DFT results

* YCu2ScS4 (P2/m), (100) surface: DFT (r2SCAN) surface energy 0.4 J/m²
* trigonal Ga23Ge2As11P12 (P3m1, no. 156), no spin: hybrid DFT (HSE06) density 4.69 g/cm³
* trigonal Nb4Ga2Li3O8 (P-3m1, no. 164): DFT (r2SCAN) net moment 0.0 μB per atom
* trigonal IrPt2RbSe6 (P-31m, no. 162): r²SCAN+rVV10 net moment 0.0 μB per atom
* tetragonal Ni5B3 (001) surface (I4/mcm, no. 140), no spin: DFT (r2SCAN) work function 5.3 eV
* hexagonal NbNaSe2 (P63/mmc, no. 194): r²SCAN+rVV10 bulk modulus 71 GPa
* trigonal SnPbV2Ti7C8 (P3m1, no. 156): DFT (r2SCAN) energy of formation -0.8 eV per atom
* rhombohedral PbPd5 (R-3m, no. 166): DFT (r2SCAN) net moment 0.0 μB per atom
* orthorhombic CuBS2 (Cmc21, no. 36), hydrogen in an interstitial position: a hydrogen-like model (on r²SCAN+rVV10's band mass) (remark: a hydrogen-like estimate) defect's deepest level, from the nearer band edge 0.15 eV, defect's acceptor level, above the valence-band top 0.15 eV
* Fe3Co2B2 (Cmmm), (061) surface: DFT (r2SCAN) work function 4.8 eV
* Sn28O41Se (P1): rev-vdW-DF2 net moment 0.0 μB per atom
* tetragonal IrW (P4/mmm, no. 123): DFT (r2SCAN) net moment 0.0 μB per atom
* tetragonal AlIn3N4 (I-42m, no. 121): the study of doping limits (r²SCAN+rVV10, against HSE06's band edges) p-type doping limit above the valence-band top 0.38 eV, n-type doping limit below the conduction-band bottom -2.37 eV
* orthorhombic BSe (Cmc21, no. 36): r²SCAN+rVV10 bulk modulus 46 GPa
* trigonal Ta2NiO6 (P321, no. 150), neutral vacant oxygen site: r²SCAN+U change of the net moment by a vacancy 0.00 μB
* orthorhombic SnIr2Te (001) surface (Pmmn, no. 59), slab: large: RPBE adsorption energy of H by RPBE -0.44 eV, adsorption energy of S by RPBE -0.32 eV, adsorption energy of H less that of S by RPBE -0.12 eV